Computed values

At the WC level, WTeO6 (P4/mmm) (remark: doubtful: it includes the strain energy of another functional's geometry) shows a ΔHf of -1.47 eV per atom.

At the PBE+D3(BJ) level, Hf3ZrSe8 (P-1) shows a ΔHf of -1.34 eV per atom.